Task: estimate the HSE12s result for LaNiRuSn<sub>2</sub> (I-4m2, tetragonal).
Answer: computed VBM–CBM gap 0.00 eV

Q: What does SCAN give for Li<sub>2</sub>Mg<sub>2</sub>SbBi (P4mm, tetragonal)?
A: The computed VBM–CBM gap is 0.67 eV.